Calculated properties

At the scalar-relativistic r2SCAN level, the Si + V system (two neutral atoms in free space) (for the lowest-energy unrestricted determinant found) (remark: spin-contaminated, so the true ground state's may differ) shows a number of unpaired electrons (nα − nβ) at r = 0.8 Å of 3, a number of unpaired electrons (nα − nβ) at r = 1.8 Å of 3 and a number of unpaired electrons (nα − nβ) at r = 2 Å of 3. At the scalar-relativistic r2SCAN level, the Cl + Tc system (two neutral atoms in free space) (for the lowest-energy unrestricted determinant found) shows a number of unpaired electrons (nα − nβ) at r = 1.2 Å of 0.00, a number of unpaired electrons (nα − nβ) at r = 1.3 Å of 4, a number of unpaired electrons (nα − nβ) at r = 1.4 Å of 4, a number of unpaired electrons (nα − nβ) at r = 1.5 Å of 4, a number of unpaired electrons (nα − nβ) at r = 1.6 Å of 4 and a number of unpaired electrons (nα − nβ) at r = 1.8 Å of 4. At the scalar-relativistic MP2 level, the Fe + Kr system (two neutral atoms in free space) (for the lowest-energy unrestricted determinant found) (remark: unlike r2SCAN's) shows a number of unpaired electrons (nα − nβ) at r = 1 Å of 0.00 and a number of unpaired electrons (nα − nβ) at r = 1.8 Å of 2. According to scalar-relativistic r2SCAN, an isolated pair of neutral Be and Sr atoms (lowest electronic state found, spin-unrestricted) (remark: spin-contaminated, so the true ground state's may differ) has a number of unpaired electrons (nα − nβ) at r = 1.4 Å of 2, a number of unpaired electrons (nα − nβ) at r = 1.5 Å of 2, a number of unpaired electrons (nα − nβ) at r = 1.6 Å of 2, a number of unpaired electrons (nα − nβ) at r = 1.8 Å of 2, a number of unpaired electrons (nα − nβ) at r = 2.8 Å of 0.00 and a number of unpaired electrons (nα − nβ) at r = 3 Å of 0.00. According to scalar-relativistic r2SCAN, the Na + V system (two neutral atoms in free space) (for the lowest-energy unrestricted determinant found) (remark: spin-contaminated, so the true ground state's may differ) has a number of unpaired electrons (nα − nβ) at r = 2.6 Å of 4. At the scalar-relativistic r2SCAN level, the B + K system (two neutral atoms in free space) (for the lowest-energy unrestricted determinant found) shows a number of unpaired electrons (nα − nβ) at r = 0.07 Å of 6, a number of unpaired electrons (nα − nβ) at r = 0.1 Å of 4, a number of unpaired electrons (nα − nβ) at r = 0.125 Å of 2, a number of unpaired electrons (nα − nβ) at r = 0.15 Å of 2, a number of unpaired electrons (nα − nβ) at r = 0.2 Å of 2 and a number of unpaired electrons (nα − nβ) at r = 0.25 Å of 0.00. At the scalar-relativistic ωB97M-V level, the Zr + Tc system (two neutral atoms in free space) (for the lowest-energy unrestricted determinant found) (remark: unlike r2SCAN's) shows a number of unpaired electrons (nα − nβ) at r = 0.4 Å of 3. At the scalar-relativistic r2SCAN level, an isolated pair of neutral Si and Kr atoms (lowest electronic state found, spin-unrestricted) shows a number of unpaired electrons (nα − nβ) at r = 0.5 Å of 4, a number of unpaired electrons (nα − nβ) at r = 0.6 Å of 4, a number of unpaired electrons (nα − nβ) at r = 0.8 Å of 2, a number of unpaired electrons (nα − nβ) at r = 0.9 Å of 2, a number of unpaired electrons (nα − nβ) at r = 1 Å of 2 and a number of unpaired electrons (nα − nβ) at r = 1.1 Å of 2. According to scalar-relativistic r2SCAN, the Mg + Se system (two neutral atoms in free space) (for the lowest-energy unrestricted determinant found) has a number of unpaired electrons (nα − nβ) at r = 0.2 Å of 2, a number of unpaired electrons (nα − nβ) at r = 0.25 Å of 2, a number of unpaired electrons (nα − nβ) at r = 0.3 Å of 2, a number of unpaired electrons (nα − nβ) at r = 0.35 Å of 0.00, a number of unpaired electrons (nα − nβ) at r = 0.4 Å of 0.00 and a number of unpaired electrons (nα − nβ) at r = 0.45 Å of 0.00. At the scalar-relativistic CCSD(T) level, the Ca + Nb system (two neutral atoms in free space) (for the lowest-energy unrestricted determinant found) (remark: less sure, as one determinant describes the pair poorly; unlike r2SCAN's) shows a number of unpaired electrons (nα − nβ) at r = 2 Å of 1. According to scalar-relativistic Hartree-Fock, the Nb + Ba system (two neutral atoms in free space) (for the lowest-energy unrestricted determinant found) (remark: unlike r2SCAN's) has a number of unpaired electrons (nα − nβ) at r = 0.4 Å of 3, a number of unpaired electrons (nα − nβ) at r = 0.6 Å of 3, a number of unpaired electrons (nα − nβ) at r = 1.8 Å of 5 and a number of unpaired electrons (nα − nβ) at r = 2 Å of 5. At the scalar-relativistic r2SCAN level, the Rh + Cs system (two neutral atoms in free space) (for the lowest-energy unrestricted determinant found) (remark: spin-contaminated, so the true ground state's may differ) shows a number of unpaired electrons (nα − nβ) at r = 0.7 Å of 0.00 and a number of unpaired electrons (nα − nβ) at r = 0.9 Å of 0.00.